## amorphous InGaZnO4 (a-InGaZnO4), O atom (bonded to 2 In and 2 Ga; to 1 In and 2 Ga without the defect; 3.85 Å from the defect) at an O vacancy (charge 0; the missing O was bonded to 2 Ga and 1 Zn; nearest metals Ga at 1.1 Å, Zn at 2.1 Å, Ga at 2.8 Å, Ga at 3.0 Å and Ga at 3.2 Å)
HSE06 on r2SCAN geometries results
remark: such values missed their lab check; a learned potential made the glass
¹⁷O NMR quadrupolar coupling parameter C_Q: -4.11 MHz

## amorphous indium gallium zinc oxide with an atomic ratio of In:Ga:Zn = 5:1:3, O atom (bonded to 2 In and 1 Ga; 3.46 Å from the defect) at an O vacancy holding one H (charge +1; as H on metal; the missing O was bonded to 2 In, 1 Ga and 1 Zn; nearest metals In at 2.0 Å, In at 2.2 Å, Zn at 2.5 Å, Ga at 2.8 Å and Zn at 3.6 Å)
r2SCAN results
remark: such values missed their lab check; a learned potential made the glass; the structure isn't a minimum in HSE06
¹⁷O NMR quadrupolar coupling parameter C_Q: 5.22 MHz
quadrupole asymmetry parameter η: 0.54

## amorphous indium gallium zinc oxide with an atomic ratio of In:Ga:Zn = 2:1:3, O atom (bonded to 2 In and 2 Zn; 2.85 Å from the defect) at interstitial H (charge +1; as a hydroxyl; nearest metals In at 2.3 Å, Zn at 2.5 Å, In at 2.6 Å, Zn at 3.0 Å and In at 3.1 Å)
LAK on r2SCAN geometries results
remark: such values missed their lab check; a learned potential made the glass
¹⁷O NMR quadrupolar coupling parameter C_Q: -2.23 MHz

## amorphous In-Zn oxide (In:Zn = 1:2), O atom (bonded to 1 In and 3 Zn at 1.91 to 2.12 Å), defect-free, quenched sample 1
r2SCAN with semicore states results
remark: such values missed their lab check; a learned potential made the glass
¹⁷O NMR quadrupolar coupling parameter C_Q: 2.82 MHz

## amorphous indium gallium zinc oxide with an atomic ratio of In:Ga:Zn = 1:1:4, O atom (bonded to 1 In, 1 Ga and 2 Zn at 1.86 to 2.23 Å), melt-quench model no. 3, without defects
HSE06 on r2SCAN geometries results
remark: such values missed their lab check; a learned potential made the glass
¹⁷O NMR quadrupolar coupling parameter C_Q: 3.70 MHz

## amorphous In-Zn mixed oxide with a molar In-to-Zn ratio of 1:1, O atom (bonded to 3 In and 1 Zn; 2.90 Å from the defect) at an O vacancy (charge 0; the missing O was bonded to 3 In and 1 Zn; nearest metals In at 2.0 Å, In at 2.4 Å, Zn at 2.6 Å, In at 2.8 Å and Zn at 3.4 Å)
r2SCAN results
remark: such values missed their lab check; a learned potential made the glass
¹⁷O NMR quadrupolar coupling parameter C_Q: -1.58 MHz
quadrupole asymmetry parameter η: 0.78

## amorphous indium gallium zinc oxide with an atomic ratio of In:Ga:Zn = 3:1:1, O atom (bonded to 3 In; 3.24 Å from the defect) at interstitial H (charge +1; as a hydroxyl; nearest metals Ga at 2.6 Å, In at 2.6 Å, In at 2.6 Å, In at 3.0 Å and Zn at 3.2 Å)
r2SCAN results
remark: such values missed their lab check; a learned potential made the glass
¹⁷O NMR quadrupolar coupling parameter C_Q: 4.95 MHz
quadrupole asymmetry parameter η: 0.66

## amorphous In2O3 (a-In2O3), O atom (bonded to 3 In at 2.03 to 2.11 Å), melt-quench model no. 4, without defects
r2SCAN results
remark: such values missed their lab check; a learned potential made the glass
¹⁷O NMR quadrupolar coupling parameter C_Q: 2.95 MHz
quadrupole asymmetry parameter η: 0.78

## amorphous indium gallium zinc oxide with an atomic ratio of In:Ga:Zn = 4:2:3, O atom (bonded to 4 In; to 3 In without the defect; 2.76 Å from the defect) at interstitial H (charge -1; as H on metal; nearest metals In at 1.8 Å, Zn at 2.3 Å, In at 2.8 Å, Zn at 3.0 Å and Zn at 3.1 Å)
LAK on r2SCAN geometries results
remark: such values missed their lab check; a learned potential made the glass; usually not the lowest form at this charge; the sign means little, as η is near 1
¹⁷O NMR quadrupolar coupling parameter C_Q: 1.05 MHz

## amorphous In-Zn mixed oxide with a molar In-to-Zn ratio of 2:1, O atom (bonded to 2 In and 2 Zn; 2.68 Å from the defect) at interstitial H (charge -1; as H on metal; nearest metals Zn at 1.7 Å, In at 1.8 Å, Zn at 3.0 Å, In at 3.2 Å and In at 3.3 Å)
LAK on r2SCAN geometries results
remark: such values missed their lab check; a learned potential made the glass; usually not the lowest form at this charge
¹⁷O NMR quadrupolar coupling parameter C_Q: 2.51 MHz

## amorphous indium gallium zinc oxide with an atomic ratio of In:Ga:Zn = 1:3:2, O atom (neighbours Ga at 1.83 Å (which has 4 O), Ga at 1.87 Å (4 O), Zn at 1.95 Å (3 O); 3.08 Å from the defect) at interstitial H (charge -1; as H on metal; nearest metals Zn at 1.7 Å, Zn at 1.7 Å, Ga at 2.8 Å, Ga at 3.0 Å and Ga at 3.4 Å)
LAK on r2SCAN geometries results
remark: such values missed their lab check; a learned potential made the glass; usually not the lowest form at this charge; the sign means little, as η is near 1
¹⁷O NMR quadrupolar coupling parameter C_Q: 5.12 MHz
quadrupole asymmetry parameter η: 0.96

## amorphous indium gallium zinc oxide with an atomic ratio of In:Ga:Zn = 5:1:6, O atom (bonded to 4 In; 3.45 Å from the defect) at interstitial H (charge +1; as a hydroxyl; nearest metals Zn at 2.6 Å, Ga at 2.7 Å, Zn at 2.8 Å, Zn at 2.8 Å and In at 2.9 Å)
HSE06 on r2SCAN geometries results
remark: such values missed their lab check; a learned potential made the glass
¹⁷O NMR quadrupolar coupling parameter C_Q: -1.69 MHz

## amorphous indium gallium zinc oxide with an atomic ratio of In:Ga:Zn = 1:2:1, O atom (bonded to 1 In, 1 Ga and 1 Zn; 2.87 Å from the defect) at an O vacancy (charge 0; the missing O was bonded to 3 Ga; nearest metals Ga at 1.6 Å, Ga at 1.6 Å, Ga at 2.4 Å, Ga at 3.2 Å and Zn at 3.4 Å)
HSE06 on r2SCAN geometries results
remark: such values missed their lab check; a learned potential made the glass
¹⁷O NMR quadrupolar coupling parameter C_Q: 4.89 MHz

## amorphous indium gallium zinc oxide with an atomic ratio of In:Ga:Zn = 4:1:1, O atom (bonded to 4 In; 2.75 Å from the defect) at an O vacancy holding one H (charge +1; as H on metal; the missing O was bonded to 3 In and 1 Zn; nearest metals Zn at 1.9 Å, In at 2.1 Å, In at 2.2 Å, In at 2.4 Å and In at 3.6 Å)
LAK on r2SCAN geometries results
remark: such values missed their lab check; a learned potential made the glass
¹⁷O NMR quadrupolar coupling parameter C_Q: 1.63 MHz

## amorphous In-Ga-Zn oxide (In:Ga:Zn = 1:4:1), O atom (bonded to 2 In and 1 Ga; 2.42 Å from the defect) at interstitial H (charge +1; as a hydroxyl; nearest metals In at 2.5 Å, In at 2.7 Å, Ga at 3.0 Å, In at 3.2 Å and In at 3.3 Å)
r2SCAN results
remark: such values missed their lab check; a learned potential made the glass
¹⁷O NMR quadrupolar coupling parameter C_Q: 5.16 MHz
quadrupole asymmetry parameter η: 0.39

## amorphous indium gallium zinc oxide with an atomic ratio of In:Ga:Zn = 2:1:1, O atom (bonded to 1 Ga and 2 Zn; 3.19 Å from the defect) at interstitial H (charge +1; as a hydroxyl; nearest metals Zn at 2.2 Å, Ga at 2.4 Å, Zn at 2.4 Å, In at 2.6 Å and In at 2.8 Å)
LAK on r2SCAN geometries results
remark: such values missed their lab check; a learned potential made the glass; the sign means little, as η is near 1
¹⁷O NMR quadrupolar coupling parameter C_Q: 4.10 MHz